Simulation summary

ordered Cd0.25Hg0.75Te (Amm2)
functional: PBEsol
lowest Γ-point phonon frequency excluding acoustic modes (imaginary reported as negative): 19.03 cm-1